First-principles data

Within DFT (r2SCAN), LiSrBO₃ (P2₁/c, monoclinic) (at a temperature of 600 K) is found to have a κL,a of 1.4 W/mK, a lattice thermal conductivity along [010] of 2.0 W/mK and a lattice thermal conductivity κl in the c direction of 1.6 W/mK.
N-type carriers in ErBi₂O₄Cl (P4/mmm, tetragonal) was studied in r2SCAN + SOC, where its peak τ-scaled power factor σS²/τ at 300 K equals 2.4 ×10¹⁰ W/(m K² s), its peak τ-scaled power factor σS²/τ at 600 K equals 6.5 ×10¹⁰ W/(m K² s) and its peak τ-scaled power factor σS²/τ at 900 K equals 12 ×10¹⁰ W/(m K² s).
Within DFT (r2SCAN), LiB₆C (Amm2, orthorhombic) is found to have an elastic tensor component C44 of 161 GPa, an elastic tensor component C55 of 278 GPa and an elastic tensor component C66 of 114 GPa.
Ba₃MgMo₂O₉ (C2, monoclinic) was studied in r2SCAN+U and HSE06, where its low-frequency dielectric constant equals 24.
Within r2SCAN+rVV10, CuP₄Se₄I (Cmce, orthorhombic) is found to have a single-axis rms displacement u_rms (Cu, 0 K) of 0.051 Å, a single-axis rms displacement u_rms (P, 0 K) of 0.053 Å, a single-axis rms displacement u_rms (Se, 0 K) of 0.051 Å and a single-axis rms displacement u_rms (I, 0 K) of 0.048 Å.
Within r2SCAN+rVV10, NiPt₂Se₆ (C2/m, monoclinic) (at a temperature of 300 K) is found to have a cubic-to-harmonic force ratio in percent at classical thermal displacements of 16, a four-phonon share of heat-carrying phonon scattering in per cent of 6 and a tunnelling contribution as a percentage of thermal conductivity of 0.00.
Within DFT (r2SCAN), Cd2Zn2Te3Se (C2) (remark: signs depend on the cell's orientation) is found to have a SHG coefficient d23 of 44.1 pm/V, a SHG coefficient d16 of -39.2 pm/V, a SHG coefficient d14 of 31.1 pm/V and a SHG coefficient d22 of 1.47 pm/V.
CuMg₂InS₄ (I4̄2m, tetragonal) was studied in DFT (r2SCAN), where its low-frequency dielectric constant equals 8.
1T-TiSe₂ (P3̄m1, trigonal) was studied in r2SCAN + SOC (remark: The undoped crystal's own electrons and holes change the coefficient by 10 μV/K or more up to 10²⁰ per cm³ at 300 K, up to 10²¹ at 600 K and up to 10²¹ at 900 K, and the second set's often at heavier doping and lower temperature too. Those values, of which some even have their sign reversed, hang on the overlap, and on giving electrons and holes the same relaxation time. r2SCAN can close a real gap. HSE06 gives these bands no gap), where its intrinsic electrical conductivity divided by the relaxation time at 300 K equals 51 ×10¹⁸ per Ω m s, its intrinsic electrical conductivity divided by the relaxation time at 600 K equals 57 ×10¹⁸ per Ω m s and its intrinsic electrical conductivity divided by the relaxation time at 900 K equals 65 ×10¹⁸ per Ω m s.
Within HSE06 + SOC, holes in Sr₂ZnZrS₅ (Cmc2₁, orthorhombic) is found to have a S (900 K, doping 1e+18 cm⁻³) of 683 μV K⁻¹, a S (900 K, doping 1e+19 cm⁻³) of 485 μV K⁻¹, a S (900 K, doping 1e+20 cm⁻³) of 293 μV K⁻¹ and a S (900 K, doping 1e+21 cm⁻³) of 130 μV K⁻¹.
Rb2Mn3S4 (Ibam) (at 300 K) was studied in r2SCAN+rVV10, where its ω at 50% κph accumulation (100 nm grains) equals 53 cm⁻¹ and its ω at 90% κph accumulation (100 nm grains) equals 137 cm⁻¹.
Within DFT (r2SCAN), Ag₂MgGeS₄ (I4̄, tetragonal) (remark: signs depend on the cell's orientation) is found to have a piezoelectric charge coefficient d14 of 18.8 pC/N, a piezoelectric charge coefficient d15 of -3.5 pC/N, a piezoelectric charge coefficient d31 of -2.2 pC/N and a piezoelectric charge coefficient d36 of 7.2 pC/N.
CaPd₂F₁₁ (I4/mcm, tetragonal) was studied in DFT (r2SCAN) (remark: has imaginary modes; may be too low, without LO-TO splitting), where its phonon cutoff frequency equals 701 cm⁻¹.
Al5O6(BO3) (Cmc21) was studied in DFT (r2SCAN) (remark: signs depend on the cell's orientation), where its SHG coefficient d31 equals -0.28 pm/V, its SHG coefficient d32 equals 0.23 pm/V and its SHG coefficient d33 equals -0.02 pm/V.
rhombohedral Ca₃SiO₅ (R3m, rhombohedral) was studied in DFT (r2SCAN), where its elastic tensor component C11 equals 199 GPa, its elastic tensor component C12 equals 86.9 GPa, its elastic tensor component C13 equals 60.4 GPa, its elastic tensor component C33 equals 172 GPa, its elastic tensor component C44 equals 48.6 GPa and its elastic tensor component C14 equals -3.4 GPa.
Within DFT (r2SCAN), Hf₂Ge (I4/mcm, tetragonal) is found to have a ħω_max of 31 meV.
Within DFT (r2SCAN), SrGe4O9 (P321) is found to have a percentage change in lattice constant a for a volume change of 1% of 0.39 and a linear strain along c (%) per 1% increase in volume of 0.23.
Within HSE06 + SOC, n-type carriers in CaSnN₂ (R3̄m, rhombohedral) is found to have a S (600 K, doping 1e+18 cm⁻³) of -380 μV K⁻¹, a S (600 K, doping 1e+19 cm⁻³) of -192 μV K⁻¹ and a S (600 K, doping 1e+20 cm⁻³) of -61 μV K⁻¹.
Within DFT (r2SCAN), high-temperature LaIr₂Si₂ is found to have a free-carrier plasma frequency of 4.0 eV, an RMS Fermi speed of 0.45 ×10⁶ m/s, a N_↑(EF) + N_↓(EF) of 0.53 per eV per atom, a λ of 0.62, a λtr of 0.66 and a phonon energy at 50% of the integrated transport EPC strength λtr of 12 meV.
Within DFT (r2SCAN), CuSi (Immm, orthorhombic) is found to have a λ of 0.30, a relative contribution of the three lowest phonon branches to λ of 38 %, a critical temperature for superconductivity of 0.00 K, a Tc^aniso of 0.00 K, a γ (with electron-phonon mass enhancement) of 1.5 mJ/(K² mol of formula units) and a N_↑(EF) + N_↓(EF) of 0.24 per eV per atom.
hexagonal antiperovskite Ba₃BiN was studied in r2SCAN+rVV10 and r2SCAN, where its wavenumber ν̃ of the most intense IR line equals 329 cm⁻¹, its maximum IR mode intensity equals 2606 km/mol, its infrared intensity sum equals 5072 km/mol and its highest longitudinal-optic (LO) polar mode frequency equals 386 cm⁻¹.
Within r2SCAN+U, MnGeTeO₆ (P312, trigonal) (at a temperature of 300 K) is found to have a v_median of heat carriers along the axis of smallest κ of 1.9 km s⁻¹ and a median relaxation time of heat-carrying phonons along the lowest-κ direction of 13 ps.
Within r2SCAN+U, FeIn(AsO4)2 (I-4m2) (at 300 K) is found to have an ω at 50% κph accumulation (100 nm grains) of 94 cm⁻¹ and an ω at 90% κph accumulation (100 nm grains) of 258 cm⁻¹.
Holes in BaNbVO₆ (P3, trigonal) was studied in HSE06 + SOC, where its S (900 K, doping 1e+18 cm⁻³) equals 838 μV K⁻¹, its S (900 K, doping 1e+19 cm⁻³) equals 640 μV K⁻¹, its S (900 K, doping 1e+20 cm⁻³) equals 442 μV K⁻¹ and its S (900 K, doping 1e+21 cm⁻³) equals 251 μV K⁻¹.